crystal & method & remark & result \\
\hline
substitutional W at a top-layer Al site of the Al/Co-terminated CoAl(110) surface & r²SCAN+rVV10 on rescaled rev-vdW-DF2 geometries & the same calculation in rev-vdW-DF2 missed its lab check on pure metals; the slab may have a lower magnetic state & W-for-Al substitution energy vs. solid tungsten and aluminum 1.74 eV; segregation energy relative to the equivalent site 4.1 Å below the surface (negative if this site is favored) -0.12 eV \\
S in place of one Mo atom 2.3 Å below the stepped Mo(321) surface & RPBE on rescaled rev-vdW-DF2 geometries & the same calculation in rev-vdW-DF2 missed its lab check on pure metals & energy to replace one molybdenum atom with sulfur, using gaseous H$_2$S minus H$_2$ as the source and solid molybdenum as the sink 1.50 eV; segregation energy relative to the equivalent site 4.0 Å below the surface (negative if this site is favored) -0.34 eV \\
Al-terminated Al$_3$Ti(110) slab with one Mg atom substituted for Al in its uppermost atomic plane & r²SCAN+rVV10 on rescaled rev-vdW-DF2 geometries & the same calculation in rev-vdW-DF2 missed its lab check on pure metals & Mg-for-Al substitution energy vs. solid magnesium and aluminum 0.40 eV; segregation energy relative to the equivalent site 5.4 Å below the surface (negative if this site is favored) -0.80 eV \\
Zn substituting for one Nb atom at a depth of 4.1 Å in Si-terminated NbSi$_2$(10$\bar{1}$2) & rev-vdW-DF2 & this method missed its lab check on pure metals & Zn-for-Nb substitution energy vs. solid zinc and niobium 3.61 eV \\